1. the reaction CH2ICH* → CH2CH* + I* on Mo(110): harmonic transition-state theory on RPBE//rev-vdW-DF2 (remark: no saddle, as the path falls straight to the products; a reactant or product has no intact minimum) log₁₀(k_−1/s⁻¹), reverse step, per site with θ = 1 for each reacting adsorbate, T = 300 °C -11.6